Computed values

Formula  Space group  Case  Theory  Remark  Result
Be2SnSiP4  I-4  In-for-Si substitution, 1 in 5  AK13  -  calculated largest spacing between adjacent energy levels near the Fermi level 1.622 eV; calculated E_gap (HOMO-LUMO) 0.000 eV
Mg5Pt3  I4/mcm  -  PET-OMat-S (machine-learned potential)  -  min. optical phonon freq. at Γ (imag. as negative) 12.96 cm^-1
TiMo4S8Se2  -  neutral S vacancy (site 2 of 8) in a sheet, 30-atom cell, from the pure elements  PET-MAD-S 1.6 (machine-learned potential)  -  formation enthalpy 2.92 eV
V3Ru2  P4/mmm  -  MACE-MPA-0 (machine-learned potential)  without LO-TO splitting  top zone-centre optical mode 303 cm^-1